DFT results

bare monoclinic HfO2(-111), surface Hf atom (bonded to 6 O, and to N of the adsorbate; 0.8 Å below the adsorbate-free surface's top heavy atom; one of 2 alike) beside intact adsorbed ZrCp(NMe2)3, coverage 0.76 per nm² by PBEsol ΔSCF on r2SCAN+rVV10 geometries (remark: its lab check passed, but had no case like this; less sure for a transition metal in a compound) -> XPS chemical shift of Hf 4f7/2 from the substrate component -0.22 eV